| Formula | Symmetry | Method | F_vib(50 K) [meV per atom] | F_vib(100 K) [meV per atom] | F_vib(200 K) [meV per atom] | F_vib(298 K) [meV per atom] | F_vib(600 K) [meV per atom] | F_vib(1000 K) [meV per atom] |
|---|---|---|---|---|---|---|---|---|
| ErCd | Pm-3m | r2SCAN | 14 | 5 | -28 | -74 | -258 | -562 |
| C₈H₉F₈N₄NiSb | P4/nmm | r2SCAN+rVV10 | 165 | 163 | 155 | 143 | 81 | -43 |
| Ga₆NTa₁₀ | P3̄1m | r2SCAN | 34 | 30 | 12 | -17 | -147 | -378 |
| O₄WZr | I4₁/amd | r2SCAN+U | 71 | 70 | 62 | 48 | -30 | -190 |
| As₂BaCu₂O₈ | P2₁/c | r2SCAN | 68 | 65 | 54 | 35 | -58 | -237 |
| Pb2(CO3)F2 | Pbcn | r2SCAN | 67 | 63 | 45 | 19 | -98 | -307 |
| Cu2FeSnS4 | P-42m | r2SCAN | 36 | 33 | 15 | -13 | -139 | -367 |
| C5H6O4 | P-1 | r2SCAN+rVV10 | 202 | 201 | 195 | 185 | 135 | 31 |
| tetragonal Na3PS4 | P-421c | r2SCAN | 40 | 36 | 18 | -9 | -134 | -358 |
| thenardite-type Cd₂O₄Si | - | r2SCAN | 70 | 68 | 57 | 39 | -53 | -230 |
| Cu₂S₂Se₂SiZn | Fmm2 | r2SCAN | 37 | 34 | 16 | -12 | -138 | -365 |
| Al₂LuNi | Cmcm | r2SCAN | 39 | 36 | 21 | -4 | -123 | -339 |
| Ca₄O₅Zn | I4 | r2SCAN | 53 | 52 | 42 | 24 | -71 | -255 |
| Ba₂Cu₂F₁₂Ni | P1̄ | r2SCAN+U | 48 | 46 | 33 | 11 | -96 | -295 |
| Ga₃Rb | I4̄m2 | r2SCAN | 22 | 16 | -11 | -48 | -208 | -479 |
| Cr2ReO6 | P42/mnm | r2SCAN+U | 79 | 78 | 73 | 61 | -8 | -154 |